Calculated properties

Within r2SCAN, a Si dangling bond (backed by three Si, a centre of the Pb family) near the interface of SiO2 on Si0.75Ge0.25(110) strained to Si (0.7 Å into the Si0.75Ge0.25 from interface 2, total charge 0, reaction: Si-H + H2O → Si-OH + H2) (remark: one path at one site in one model; the bonds that change differ from those named; the products have a lower arrangement; not checked against measurements) is found to have a reverse activation energy of 0.97 eV. Within PBEsol on r2SCAN geometries, a Zn atom occupying an Os lattice site in OsAl [#221] (Δμ_i ≤ 0 and vacancy E_f ≥ 0 as the only bounds on the rich limits, no limits from other compounds) (remark: not checked against measurements) is found to have a heat of solution of bulk zinc at the Os-rich limit of 0.33 eV and a heat of solution of bulk zinc at the Al-rich limit of -0.38 eV. Within PBEsol (partly with r2SCAN force constants) + T-matrix and Boltzmann transport, the Fe interstitial in α-gallium nitride (1 × 10^20 defects per cm^3, each with charge +1 and 3 unpaired electrons, no scattering by free carriers, mean over crystal directions) (remark: the same calculation in r2SCAN missed its lab check on dopants that give free carriers; the defect's scattering is probably a little low; leaves out scattering by the defect's spin or reorientation) is found to have a reduction in lattice thermal conductivity at 300 K of 61 % and a defect contribution to the thermal resistivity at 300 K of 6.9 m K/kW. Within LAK on r2SCAN geometries, an O atom (bonded to 3 Ga; 3.40 Å from the defect) at an O vacancy holding two H (charge +2; as one H on metal and a hydroxyl; the missing O was bonded to 3 Ga; nearest metals Ga at 1.9 Å, Ga at 2.0 Å, Ga at 2.4 Å, In at 3.3 Å and Ga at 3.3 Å) in amorphous In-Ga-O with In:Ga = 1:1 (remark: such values missed their lab check; a learned potential made the glass) is found to have a ¹⁷O C_Q of 5.54 MHz. the elementary step HF(ads) + O(ads) → OH(ads) + F(ads) on Pt(111) was studied in harmonic transition-state theory on rev-vdW-DF2 (remark: this method missed its lab check on barriers), where its base-10 logarithm of the per-site forward rate constant in s⁻¹ at 200 °C and unit coverages equals 5.2, its base-10 logarithm of the per-site forward rate constant in s⁻¹ at 300 °C and unit coverages equals 6.3 and its base-10 logarithm of the per-site forward rate constant in s⁻¹ at 400 °C and unit coverages equals 7.1. The band of the O-H stretch of weakly hydrogen-bonded OH bonded to two Zn (one mode per cell) at the reacting site after the step O-H* + SiH3(NiPr2) → O-SiH3* + HNiPr2 on a-InGaZnO4 terminated by OH at an areal density of 6.9 nm⁻² (cell area 1.2 nm²) was studied in PBEsol (remark: one small patch, and a learned potential made the glass; the product may have lower forms), where its mean length of the bonds involved in the stretch equals 0.985 angstrom. A complex of a Ga atom occupying a Hf lattice site and a Ti atom occupying a Hf lattice site in HZO [#7] (polar orthorhombic phase, Hf and Zr in alternate (001) planes, charge 0, spin 1/2, about C1 symmetry, nucleus: Zr with 7 O at 2.03 to 2.25 Å, 2.18 Å from the atom with the most spin) was studied in DD-PBE0 on HSE06 geometries (remark: hardly checked against measurements for such a metal; a lower, rearranged state exists; the isotropic part is numerically unsure by about 3 MHz; the isotropic part lacks core polarization), where its ⁹¹Zr Fermi contact term A_iso equals 5.09 MHz. Within r2SCAN+rVV10, one O2 molecule on free-standing graphene with a divacancy whose 4 rim atoms are replaced by O (in its physisorption well) is found to have a r(O-O) of the molecule of 1.230 angstrom, a largest shift in position of a sheet atom of 0.03 angstrom and a net magnetic moment of 2 μB.